Simulation summary

rev-vdW-DF2//r²SCAN+rVV10 run on fluorinated β-Ga2O3(010), with 11.6 F per nm², ligand transfer F* + Al(C2H5)3 → C2H5* + AlF(C2H5)2, which hands C2H5 to a top Ga atom (originally bonded to 3 F and 2 O), 1.37 nm² cell (remark: r2SCAN+rVV10 missed its lab check on barriers; a more strongly bound state lies off this path; the saddle may be that of another motion; the surface is metastable, as it has a lower form) finished: overall barrier (largest rise from any state to a later one, desorption included) = 1.40 eV
r²SCAN+rVV10 on rescaled rev-vdW-DF2 geometries run on inward diffusion of S at γ-TiAl(110) terminated by Al, indices of the four-atom cell, 1.5 S atoms/nm², from its most stable site up to 2.15 Å deep to that 2.15 to 5 Å deep (remark: not checked against measurements; the slab may have a lower magnetic state; metastable, as a structure with a displaced host atom lies lower) finished: overall barrier (without zero-point energy) = 2.49 eV
RPBE//r²SCAN+rVV10 run on F-covered Ta(110) (3.3 F atoms per nm² on the terrace), etch step *TaF2 + *F → TaF3(g) (the Ta is an adatom, and takes F from the terrace), 1.23 nm² cell (remark: not checked against measurements; a structure isn't fully relaxed) finished: overall barrier (largest rise from any state to a later one, desorption included) = 3.02 eV
ωB97M-V//r²SCAN+rVV10 run on fluorinated α-Al2O3(0001), with 10.2 F per nm², ligand transfer F* + B(CH3)3 → CH3* + BF(CH3)2, which hands CH3 to a top Al atom (originally bonded to 2 O and 2 F), 1.37 nm² cell (remark: r2SCAN+rVV10 missed its lab check on barriers; a more strongly bound state lies off this path; the starting site has a lower form) finished: overall barrier (largest rise from any state to a later one, desorption included) = 0.44 eV